perovskite-phase KTaO₃, (001) film at +1% biaxial strain, space group Amm2 by r2SCAN+rVV10 (remark: not checked against measurements) → deformation energy vs. the unstressed lattice 17.8 meV per formula unit, mean in-plane stress (positive for tension) 4.0 GPa
Sr-site-substituted SrTiO₃ in the perovskite structure (3 Ba per 4 f.u.), lowest arrangement found, (111) film at +2% biaxial strain, space group Pm by GGA-PBEsol (remark: not checked against measurements; for one orientation of the dopants) → deformation energy vs. the unstressed lattice 43.1 meV per formula unit, mean in-plane stress (positive for tension) 5.3 GPa
perovskite-phase SrSnO₃, film orientation: (111), biaxial strain: -2%, SG: P21/c by LDA (remark: not checked against measurements) → deformation energy vs. the unstressed lattice 47.4 meV per formula unit, mean in-plane stress (positive for tension) -6.3 GPa
rutile TiO2, (111) film at -3% biaxial strain, space group Cm by LDA (remark: not checked against measurements) → deformation energy vs. the unstressed lattice 80.6 meV per formula unit, mean in-plane stress (positive for tension) -15.0 GPa
perovskite SrTiO3, (111) film at -2% biaxial strain, space group P-1 by LDA (remark: not checked against measurements) → deformation energy vs. the unstressed lattice 53.8 meV per formula unit, mean in-plane stress (positive for tension) -7.9 GPa
Zr-substituted rutile TiO₂ (1 Zr_Ti per 8-f.u. cell), film orientation: (001), biaxial strain: -2%, SG: C2/m by GGA-PBEsol (remark: not checked against measurements) → deformation energy vs. the unstressed lattice 27.5 meV per formula unit, mean in-plane stress (positive for tension) -7.2 GPa
perovskite-phase SrHfO₃, (110) film, +2% biaxial epitaxial strain, Pnma by r2SCAN+rVV10 (remark: not checked against measurements) → deformation energy vs. the unstressed lattice 47.0 meV per formula unit, mean in-plane stress (positive for tension) 5.6 GPa
Ge-substituted rutile TiO₂ (1 Ge_Ti per 8-f.u. cell), Cm phase under (110) epitaxial strain to match RuO₂ by LDA (remark: not checked against measurements; for one orientation of the dopants) → deformation energy vs. the unstressed lattice 98.4 meV per formula unit, mean in-plane stress (positive for tension) 7.9 GPa, in-plane film strain due to the basal lattice mismatch (positive if tensile) -2.26 %, c-parameter misfit strain imposed on the film plane (+ tensile, − compressive) 5.53 %
Sr-site-substituted SrTiO₃ in the perovskite structure (4 Ca per 8 f.u.), (111) epilayer at 0% biaxial strain, single SQS cell of P1 symmetry by LDA (remark: not checked against measurements; the perovskite cell's tilts and polarity may come from its cation order) → deformation energy vs. the unstressed lattice 1.5 meV per formula unit
Sr₄Ti₃O₁₀ member of the Ruddlesden-Popper homologous series, (001) film at -2% biaxial strain, space group Cmce by r2SCAN+rVV10 (remark: not checked against measurements) → deformation energy vs. the unstressed lattice 173.7 meV per formula unit, mean in-plane stress (positive for tension) -6.6 GPa
perovskite LaAlO3, (111) film at +2% biaxial strain, space group R-3c by LDA (remark: not checked against measurements) → deformation energy vs. the unstressed lattice 50.4 meV per formula unit, mean in-plane stress (positive for tension) 8.0 GPa
perovskite-phase CaZrO₃, (110) film, +2% biaxial epitaxial strain, Pnma by r2SCAN+rVV10 (remark: not checked against measurements) → deformation energy vs. the unstressed lattice 23.6 meV per formula unit, mean in-plane stress (positive for tension) 3.4 GPa